Computed values

Task: estimate the HSE06 hybrid DFT result for MoWC2 [P-6m2].
Answer: formation energy -0.2 eV per atom

Q: What does HSE06 hybrid DFT give for Cd2Sn4S3Te3 [#156] (remark: doubtful: it includes the strain energy of another functional's geometry)?
A: The formation energy is -0.3 eV per atom.

Task: estimate the DFT (PBEsol) result for YLa5Se4 [#87].
Answer: formation energy -1.3 eV per atom

Task: estimate the SCAN result for C4O2S4 [#14] (remark: doubtful: it includes the strain energy of another functional's geometry).
Answer: formation energy -0.2 eV per atom

Q: What does rVV10 give for C6H4IN3 [Fdd2]?
A: The formation energy is 0.1 eV per atom.

Task: estimate the HSE06 hybrid DFT result for Ni7PtCuFe3 [#47].
Answer: formation energy -0.2 eV per atom

Q: What does PET-OMAD-S (machine-learned potential) give for Sn5Ge6C [P3m1]?
A: The formation energy is 0.3 eV per atom.

Q: What does r2SCAN+SOC give for SnPo [#216]?
A: The formation energy is 0.2 eV per atom.